Computed values

Crystal & Symmetry & Case & Method & Remark & Result \\
\hline
surface reaction N$_2$O* → NO* + N* on the (0001) face of ruthenium at an initial methylcyclopentadienyl (MeCp) coverage of 1.9 nm⁻² & - & simulation cell of 1.59 nm² in the surface plane & r²SCAN+rVV10//rev-vdW-DF2 & the same calculation in rev-vdW-DF2 missed its lab check on clean surfaces' barriers; the clean surface's value is doubtful; the clean surface's cell may differ in width & energy of the transition state less that on the clean surface, both relative to the gas -0.03 eV \\
InGaZnO4 & P2/m & Mg on Zn's site next to N on O's site, with its cations ordered, on the O site with 2 Ga + 2 Zn neighbours at a mean 1.99 Å, net spin 1 μB at charge +2 and 0 μB at charge +1, in a metastable form at charge +1 & r2SCAN & one charge is never the lowest (negative U); the pair isn't bound at some charges; such energies were too low in their lab check & vertical emission energy if radiative (electron capture at charge +2) 0.10 eV; vertical photoionization energy (hole release from charge +2) 1.69 eV \\
ordered GeSe$_{0.25}$S$_{0.75}$ & P-1, No. 2 & $\mathrm{Mg_{i}}$, ordered alloy, elemental reference states for all atomic chemical potentials & r²SCAN+rVV10 with HSE06 band edges & a lower state may be missing; the guest may have taken a host atom's site; not checked against measurements & formation energy with Fermi level in mid gap -0.08 eV; most stable charge with Fermi level in mid gap 0.00 e \\
zinc orthostannate & P4$_1$22, No. 91 & $\mathrm{Pd_{i}}$, chemical potentials referenced to the elemental phases & rev-vdW-DF2 with HSE06 band edges & a lower state may be missing; not checked against measurements & formation energy with Fermi level in mid gap 3.06 eV; most stable charge with Fermi level in mid gap 2 e \\
α-cristobalite SiO2(101) with 4.9 single silanols per nm² & - & band of the rock of CH3 bonded to N (mixed with the antisymmetric N-C stretch of CH3 bonded to N; the 3rd highest in wavenumber of 3 such; one mode per cell) at the reacting site after the step Zn-O-H* + Hf(NMe2)4 → Zn-O-Hf(NMe2)3* + HNMe2 (earlier: ZnMe2 binds at O-H and loses Me as CH4, then H2O replaces the grafted group's Me with OH, releasing CH4), 1.6 nm² cell & PBEsol & not checked against measurements; the product may have lower forms & infrared intensity (per cell, field normal to the surface) 0.8 km/mol \\
indium gallium oxide (amorphous, 1 In per 2 Ga) & - & O atom (bonded to 3 Ga; to 1 In and 3 Ga without the defect; 2.49 Å from the defect) at an O vacancy (charge +2; the missing O was bonded to 1 In and 2 Ga; nearest metals Ga at 2.0 Å, Ga at 2.3 Å, In at 2.5 Å, Ga at 2.9 Å and Ga at 3.1 Å) & HSE06 on r²SCAN geometries & such values missed their lab check; a learned potential made the glass & quadrupole coupling C_Q of ¹⁷O 4.90 MHz \\
HfO$_2$ (amorphous, 6.7 surface OH per nm²) & - & Al atom (bonded to 3 N, and to O of the surface) of intact adsorbed Al(NMe2)3, surface concentration Γ = 0.84 nm⁻² & r²SCAN+rVV10 & one small patch, and a learned potential made the glass; at best metastable, as a reacted form is lower & shortest bond length Al-N 1.81 Å; longest bond length Al-N 1.91 Å; bond length Al-O (to the surface) 1.82 Å; height above the adsorbate-free surface's top heavy atom 0.5 Å \\
indium zinc oxide (amorphous, 5 In per 1 Zn) & - & O atom (bonded to 2 In and 2 Zn; 3.68 Å from the defect) at interstitial H (charge +1; as a hydroxyl; nearest metals Zn at 2.5 Å, Zn at 2.5 Å, In at 2.7 Å, In at 2.7 Å and In at 2.8 Å) & LAK on r²SCAN geometries & such values missed their lab check; a learned potential made the glass & quadrupole coupling C_Q of ¹⁷O 1.00 MHz \\
W substituting for Hf near the a-HfO$_2$/a-InGaZn$_4$O$_7$ interface & - & interface 1, depth 0.6 Å into a-HfO$_2$, 5 oxygen neighbors & r2SCAN & one site in one model; shallow levels aren't counted & stable charge across the gap of amorphous InGaZn4O7 2 e \\
O vacancy with added H and Cl near the interface of Si4O5N2 on Si(001) & - & in the amorphous Si$_4$O$_5$N$_2$, 0.3 Å away from interface 1 & HISS & one site in one model; one charge is only metastable; its depth differs with its charge; the same calculation in HSE06 missed its lab check & transition level above valence band of Si (+2/0) -0.72 eV; transition level above valence band of Si (+1/0) -1.15 eV \\
trimolybdenum silicide & Pm-3n, No. 223 & $\mathrm{C_{i}}$, P_CH$_4$ = P_H$_2$ = 1 bar, solid solution only, compounds not considered & r2SCAN & not checked against measurements & log10 of the solubility in C atoms per host atom (100 °C) -55.5; log10 of the solubility in C atoms per host atom (400 °C) -28.1; log10 of the solubility in C atoms per host atom (800 °C) -15.2 \\
cobalt & Fm-3m, No. 225 & C-N interstitial pair, 108-site cell, pair separation 2.65 Å, 2 common host neighbours, C with 6 and N with 6 Co neighbours & RPBE on rescaled r²SCAN geometries & not checked against measurements & binding energy (positive if they attract) -0.128 eV \\
Ir atom inserted into amorphous Sc$_2$O$_3$ & - & charge q = +3, E$_F$ − E$_{VBM}$ = E$_g$/2, mean of the per-cell minimum-energy sites & DD-PBE0 on r²SCAN geometries & not checked against measurements; a learned potential made the glass & solution energy (against a free Ir atom) -3.37 eV \\
non-crystalline In–Ga–Zn oxide with [In]:[Ga]:[Zn] = 1:4:1 & - & Zn atom (neighbours O at 1.90, 1.94, 1.96 and 2.00 Å; nearest metal Ga at 2.88 Å), quenched structure 6, no defects & LAK ΔSCF on r²SCAN geometries & not checked against measurements; a learned potential made the glass & core-level Zn 2p binding-energy shift (relative to its element's mean in the defect-free film) -0.10 eV \\
ZrSiO4 & I41/amd & Al on Si's site next to F on O's site, in its lowest form at each charge & HSE06 & not checked against measurements & lowest principal value of the elastic dipole (positive if it expands the crystal) (charge 0) 2.0 eV; middle principal value of the elastic dipole (positive if it expands the crystal) (charge 0) 6.4 eV; highest principal value of the elastic dipole (positive if it expands the crystal) (charge 0) 11.9 eV \\
amorphous Si$_3$N$_4$ with F and NH surface densities of 4.3 and 4.3 nm⁻², respectively & - & etch step (*N)3SiF + CF4(g) → (*N)2SiF2 + *N(CF3) (CF4 breaking the Si-N back bond), central Si with r(Si–F) = 1.58 Å and r(Si–N) = 1.73, 1.77, 1.80 Å before reaction, scissile bond 1.73 Å, A$_{cell}$ = 1.16 nm² & r²SCAN+rVV10 & its edge-sharing tetrahedra may be unusually reactive; one patch of a glass that a learned potential made; one site of one small amorphous model; the surface is metastable, as it has a lower form & length of the new Si-F bond in the product 1.57 Å; length of the new N-C bond in the product 1.45 Å \\
N vacancy with added S near the SiO$_2$/Si$_3$N$_4$ interface & - & in the amorphous SiO$_2$, 1.1 Å away from interface 1 & HSE06 & one site in one model; the defect moves or rebonds away from this site; its rebonding leaves an atom further out short of a bond; not checked against measurements & binding energy (positive if bound) relative to a free S atom (charge +1 before and after) 3.06 eV; binding energy (positive if bound) relative to a free S atom (charge 0 before and after) 2.30 eV; binding energy (positive if bound) relative to a free S atom (charge -1 before and after) 2.68 eV; binding energy (positive if bound) relative to a free S atom (Fermi level at the VBM of amorphous Si3N4) 3.06 eV; binding energy (positive if bound) relative to a free S atom (Fermi level at mid-gap of amorphous Si3N4) 2.82 eV; binding energy (positive if bound) relative to a free S atom (Fermi level at the CBM of amorphous Si3N4) 2.68 eV \\
AlH(CH$_3$)$_2$ adsorbate on the Al/Ru-terminated RuAl(110) facet & - & - & rev-vdW-DF2 & some starts fell apart, so it may be short-lived & shortest bond from adsorbate Al to surface Ru 2.47 Å; shortest bond from adsorbate Al to surface Al 2.75 Å; shortest bond from adsorbate C to surface Ru 2.33 Å; shortest bond from adsorbate H to surface Ru 1.68 Å; longest Al-C bond length within the adsorbate 2.18 Å; Al-H bond length within the adsorbate 1.96 Å \\
N vacancy near the interface of Al$_{0.5}$Ga$_{0.5}$N strained in-plane to the GaN(0001) lattice & - & 6.0 Å deep in Al$_{0.5}$Ga$_{0.5}$N, from interface 1 (Ga-polar (0001) GaN against Al$_{0.5}$Ga$_{0.5}$N), coordinated by 2 Al and 2 Ga & r2SCAN & one site in one model; the same calculation in HSE06 missed its lab check & effective correlation energy U (charge +2) -0.12 eV; effective correlation energy U (charge +1) 2.64 eV; effective correlation energy U (charge 0) 0.40 eV \\
CH$_3$N(CH$_3$)CH$_2$CH$_2$NCH$_2$ on the Al-terminated (10-11) surface of Ni$_2$Al$_3$ & - & - & r²SCAN+rVV10//rev-vdW-DF2 & the same calculation in rev-vdW-DF2 missed its lab check on binding energies & harmonic free energy of adsorption at 10 Pa (200 °C) -1.74 eV; harmonic free energy of adsorption at 10 Pa (300 °C) -1.42 eV; harmonic free energy of adsorption at 10 Pa (400 °C) -1.09 eV \\
wurtzite ZnO alloyed with Li and Ga at 16.7% and 16.7% of the cation sites, respectively & - & 0 GPa, Zn$_{32}$Li$_8$Ga$_8$O$_{48}$ quasirandom supercell, single configuration, one polar domain & LDA & the same calculation in r2SCAN+rVV10 missed its lab check & piezoelectric constant d33 13.1 pm/V; piezoelectric constant d31 -6.2 pm/V; piezoelectric constant d15 -13.5 pm/V; piezoelectric constant d33,f of a clamped film (along c) 7.00 pm/V \\
the gas-phase reaction Fe(C6H6)(C4H6) → Fe(C6H6) + butadiene & - & C4H6: butadiene & CCSD(T)//PBE0-D3(BJ) & not checked against measurements; a large T1 diagnostic; the program warned about an electronic state & bond dissociation enthalpy at 298 K 288.2 kJ/mol \\
non-crystalline In–Ga–Zn oxide with [In]:[Ga]:[Zn] = 1:2:1 & - & O atom (bonded to 2 In and 2 Zn; 3.10 Å from the defect) at an O vacancy (charge 0; the missing O was bonded to 1 In, 1 Ga and 1 Zn; nearest metals In at 1.3 Å, Ga at 1.7 Å, Zn at 3.2 Å, In at 3.4 Å and Zn at 3.5 Å) & r2SCAN & not checked against measurements; a learned potential made the glass; includes a lasting rearrangement of the glass; with the core hole its sign may differ & initial-state O 1s binding-energy shift (relative to its element's mean in the defect-free film) 0.12 eV; initial-state O 1s binding-energy shift (relative to the same atom without the defect) 0.39 eV \\
gallium zinc oxide (amorphous, 1 Ga per 1 Zn) & - & O atom (bonded to 2 Ga and 1 Zn; 2.68 Å from the defect) at an O vacancy holding one H (charge +1; as H on metal; the missing O was bonded to 2 Ga and 2 Zn; nearest metals Ga at 1.8 Å, Ga at 2.1 Å, Zn at 2.4 Å, Zn at 2.4 Å and Zn at 3.5 Å) & LAK on r²SCAN geometries & such values missed their lab check; a learned potential made the glass & quadrupole coupling C_Q of ¹⁷O 4.68 MHz \\
ordered Mg$_{0.75}$Cd$_{0.25}$Te & P-43m, No. 215 & vanadium dopant on a Mg site, chemically ordered alloy, growth conditions giving the lowest formation energy, Δμ(V) = -0.25 eV, Δμ(Mg) = -1.02 eV with respect to elemental V and Mg & r²SCAN+rVV10 with HSE06 band edges & not converged with the cell's size; not checked against measurements & formation energy with Fermi level at valence band top (charge +2) 0.17 eV \\
non-crystalline In–Ga–Zn oxide with [In]:[Ga]:[Zn] = 1:1:2 & - & Zn atom (bonded to 4 O; 3.31 Å from the defect) at an O vacancy with one H 2.1 Å away (charge -1; as H on metal; the missing O was bonded to 1 Ga and 3 Zn; the metals nearest to the vacant site are Ga at 1.5 Å, Zn at 1.7 Å, Zn at 1.8 Å, Zn at 2.0 Å and Zn at 3.3 Å) & LAK on r²SCAN geometries & such values missed their lab check; a learned potential made the glass; it may ionize in a larger cell; metals trap two of the electrons, and in HSE06 such forms are almost never as stable as charge +1 & quadrupole coupling C_Q of ⁶⁷Zn -20.7 MHz \\
indium gallium oxide (amorphous, 1 In per 5 Ga) & - & O atom (neighbours Ga at 1.81 Å (which has 4 O), Ga at 2.03 Å (6 O), Ga at 2.05 Å (5 O), Ga at 2.19 Å (5 O); 2.34 Å from the defect) at an O vacancy (charge +2; the missing O was bonded to 3 Ga; nearest metals Ga at 2.1 Å, Ga at 2.5 Å, Ga at 2.8 Å, Ga at 3.1 Å and Ga at 3.2 Å), spectrum broadened by 1 eV, photon energies calibrated using the experimental ZnO peak & LAK with a full core hole on r²SCAN geometries & such values missed their lab check; a learned potential made the glass & onset of the O K-edge absorption (where the cross-section reaches 0.25 Mb) 532.42 eV; centroid of the O K-edge absorption (over 528 to 548 eV) 538.83 eV; peak energy of the O K-edge absorption (1st of 2 peaks) 534.6 eV; peak energy of the O K-edge absorption (2nd of 2 peaks) 539.7 eV \\
bixbyite In2O3 & Ia-3 & Al on In's site next to W on In's site, charge +3, C1 symmetry, further mode above the host's phonon bands: the 2nd highest of 3, largest on an O with 1 W, 2 In, 4 O and 1 Al as neighbours & r2SCAN & - & harmonic wavenumber 696 cm-1 \\
pristine Ta(110) & - & surface Ta atom (bonded to 10 Ta, and to 2 C and W of the adsorbate; level with the adsorbate-free surface's top heavy atom; one of 2 alike) beside the adsorbed product of the step W(CO)5* → W(CO)4* + CO* (earlier: W(CO)6 dissociates at its bond to CO), surface concentration Γ = 0.81 nm⁻² & r²SCAN ΔSCF on r²SCAN+rVV10 geometries & its lab check passed, but had no case like this; the product may have lower forms & core-level Ta 4f7/2 binding energy (from the Fermi level, calibrated to one measured line) 22.06 eV; core-level Ta 4f7/2 binding-energy shift (relative to the substrate's own line) 0.49 eV; initial-state part of the Ta 4f7/2 shift (relative to the substrate's own line) 0.33 eV; final-state (screening) part of the Ta 4f7/2 shift (relative to the substrate's own line) 0.16 eV \\
am-Ga$_2$O$_3$ & - & Ga atom (bonded to 5 O at 1.85 to 2.07 Å), quenched structure 6, no defects & r²SCAN with semicore states & such values missed their lab check; a learned potential made the glass & quadrupole coupling C_Q of ⁷¹Ga -21.3 MHz \\
α-gallium(III) nitride & - & ($\mathrm{Mn_{Ga}}$–$\mathrm{As_{N}}$) defect complex, charge +2, spin 1, about C3v symmetry, nucleus: Ga with 4 N at 1.93 to 2.03 Å, 3.26 Å from the atom with the most spin, mean of 6 alike & HSE06 & the isotropic part lacks core polarization & principal ⁶⁹Ga hyperfine value (smallest in size) 28.5 MHz; principal ⁶⁹Ga hyperfine value (middle in size) 28.6 MHz; principal ⁶⁹Ga hyperfine value (largest in size) 31.5 MHz \\
Si vacancy near the interface of SiO$_2$ on the polar faces of 4H-SiC (model 4) & - & 1.3 Å deep in 4H-SiC from interface 2, SiO$_2$ on the (000-1) C face, 4-fold C-coordinated site & HISS & one site in one model; shallow levels aren't counted; the defect moves or rebonds away from this site; includes a wider rearrangement of the stack & stable charge with the Fermi level at the VBM of 4H-SiC 2 e; stable charge with the Fermi level at the CBM of 4H-SiC -1 e \\